Computed values

Calculations on the band of the bend of OH bonded to three Zn (the higher in wavenumber of 2 such; one mode per cell) at the reacting site after the step O-H* + MoO2Cl2 → O-MoO2Cl* + HCl on hydroxylated w-ZnO(0001) with a bridging OH density of 5.6 nm⁻² (A$_{cell}$ = 1.1 nm²) with r2SCAN+rVV10 (remark: not checked against measurements; the slab has an unscreened polarization field; the product may have lower forms) yield an infrared intensity (per cell, field normal to the surface) of 0.1 km/mol.
Calculations on the gas-phase ion-pair formation e⁻ + GeCpCl3 → GeCpCl2⁺ + Cl⁻ + e⁻ with r2SCAN-D4//ωB97X-D3(BJ) (remark: not checked against measurements) yield a thermochemical threshold energy at 0 K of 7.35 eV.
Calculations on the reaction Hf(OiPr)4 → Hf(OiPr)3* + OiPr* (with further changes of bonds; Hf(OiPr)4 = tetraisopropoxohafnium) on Cu$_{2}$O(100) slab with 5.6 bridge-bonded OH per nm² (native Cu oxide model) (slab cell with a surface area of 1.43 nm²) with HSE06-D3(BJ)//r2SCAN+rVV10 (remark: not checked against measurements; other bonds change too) yield a reaction energy (from the separated reactants to the adsorbed products, with the surface annealed) of -1.74 eV.
Calculations on the reaction O-Sn(NMe2)3* + H2O → O-Sn(NMe2)2(OH)* + HNMe2 (co-reactant's ligand exchange; following O-H* + Sn(NMe2)4 → O-Sn(NMe2)3* + HNMe2; the grafted Sn is bonded to one O of the surface) on silanol-terminated SiO$_{2}$(101) in the α-cristobalite structure, α$_{OH}$ = 4.9 OH/nm² (single silanols only) (lateral cell area of 1.63 nm²) with r2SCAN+rVV10 yield a Bader charge of the reacting Sn atom at the transition state of 2.25 e and a Bader charge of the reacting N atom at the transition state of -1.21 e.
Calculations on O-vacancy defect near the interface of an amorphous SiO$_{2}$ film on amorphous InGaZnO$_{4}$ (model #2) (1.8 Å into the amorphous SiO2 from interface 1, total charge 0, reaction: Si-Si + H2O → Si-OH + H-Si) with HSE06 (remark: one path at one site in one model; the bonds that change differ from those named; may include a change elsewhere in the stack; not checked against measurements) yield a reaction energy (final less initial state) of -2.18 eV.
Calculations on adsorbed HfF$_{4}$ on the O-terminated TiN(111) surface, where O fully occupies the next N layer and every third O carries one H (non-dissociative adsorption, θ = 1.08 nm⁻²) with vdW-DF2 (remark: not checked against measurements; an idealized termination) yield an adsorption energy (negative if bound) of -1.51 eV.
Calculations on the Σ13 (31-40) twin boundary in WC-type TaN with r²SCAN (remark: not checked against measurements; a lower structure may exist) yield a grain boundary energy of 2.089 J/m² and an excess volume per area of 0.30 Å.
With HSE06, we obtain for an interstitial O2 molecule in amorphous Ga2O3 (at a site beside a void where it rests at charge 0 as a triplet O2 molecule, with O bonded to no metal, and O bonded to no metal, Fermi level at the conduction band minimum, against O2 gas) (remark: a learned potential made the glass; not checked against measurements, and a related check on crystals missed; without dispersion; one site in one model) a formation energy (charge 0) of 1.11 eV, a formation energy (charge -1) of 0.76 eV and a formation energy (charge -2) of -1.09 eV.